First-principles data

| Compound | Space group | System | Functional | Remark | Highest optical phonon frequency at Γ [1/cm] |
|---|---|---|---|---|---|
| Ti4TaV3Mn2 | Amm2 | +1% uniaxial strain along [100] | PET-OMAD-S (machine-learned potential) | without LO-TO splitting | 297 |